Computed values

When Au7AgIn2Sn2 in No. 12 is calculated with r²SCAN+SOC, the density of states within about 0.4 eV of the Fermi level is 0.352 states/eV per atom. We ran r²SCAN+SOC on a neutral Ti vacancy in Ti2TaNbC4 in Pmmm (32-atom cell) and found that its density of states within about 0.4 eV of the Fermi level is 0.243 states/eV per atom. We ran SCAN+rVV10 on Se substituting for Te in La4SbAs2Te in P2/m (1 in 4) and found that its density of states within about 0.4 eV of the Fermi level is 0.300 states/eV per atom. We ran vdW-DF2 on a neutral Ba vacancy (next to 10 Ba and 2 Ca) in Ba7Ca in Fm-3m (32-atom cell) and found that its density of states within about 0.4 eV of the Fermi level is 1.808 states/eV per atom. We ran TM on Si substituting for C in Nb2CSSe in P3m1 (1 in 7) and found that its density of states within about 0.4 eV of the Fermi level is 0.296 states/eV per atom. We ran HSEsol on Fe incorporated on the Pt sublattice (site 2 of 5) in VPt12Pd3 in No. 123 (doped with 8.33% iron) and found that its density of states within about 0.4 eV of the Fermi level is 0.554 states/eV per atom, its spin polarisation near the Fermi level is -7.31 %, its net spin moment of the cell is 9.82 μB and its largest spin moment on one atom is 3.787 μB. When Zn incorporated on the Pt sublattice (next to 12 Pt) in Pt7Cu in No. 225 (1 in every 28 substituted) is calculated with r2SCAN, the density of states within about 0.4 eV of the Fermi level is 1.017 states/eV per atom. When ScFe4Ga4Al4 in No. 139 is calculated with HSE06, the density of states within about 0.4 eV of the Fermi level is 0.313 states/eV per atom, the spin polarisation near the Fermi level is -26.23 % and the largest spin moment on one atom is 2.566 μB. We ran r2SCAN on a neutral vacancy on the C sublattice in V3C in No. 59 (32 atoms/cell) and found that its density of states within about 0.4 eV of the Fermi level is 0.688 states/eV per atom. We ran r2SCAN on a neutral N interstitial defect in Ta4Al3 in No. 191 (28 atoms/cell) and found that its density of states within about 0.4 eV of the Fermi level is 0.622 states/eV per atom. We ran PBEsol+SOC on a neutral vacancy on the Tb sublattice in TbNi4Au in No. 216 (24 atoms/cell) and found that its density of states within about 0.4 eV of the Fermi level is 1.890 states/eV per atom, its net spin moment of the cell is 23.09 μB, its largest spin moment on one atom is 5.827 μB and its largest orbital moment on one atom, in size is 1.242 μB. When Ba3Cu6SiGe2 in No. 12 is calculated with r2SCAN, the density of states within about 0.4 eV of the Fermi level is 0.388 states/eV per atom and the energy of mixing from BaCu2Si and BaCu2Ge in the R-3m structure is 0.299 meV/atom.